[HSEsol] Ca₄Cu₄As₂BiSb (Imm2, No. 44) (remark: doubtful: the cell and its end members may not have kept one structure): energy of mixing from Ca2Cu2AsSb and Ca2Cu2AsBi in the P-6m2 structure = -0.384 meV/atom